First-principles data

SiC (silicon carbide) in P6₃mc, 4H, under hydrostatic tensile stress | RPBE | mean stress σm in hydrostatic tension at 0.8% mean normal strain 4.69 GPa | mean stress σm in hydrostatic tension at 2% mean normal strain 10.9 GPa | mean stress σm in hydrostatic tension at 4% mean normal strain 19.1 GPa | mean stress σm in hydrostatic tension at 6% mean normal strain 25.2 GPa | mean stress σm in hydrostatic tension at 8% mean normal strain 29.6 GPa | mean stress σm in hydrostatic tension at 10% mean normal strain 32.6 GPa
gaseous In(OSiH3), name: (siloxo)indium | ωB97X-D3(BJ) | In-O internuclear distance 2.015 Å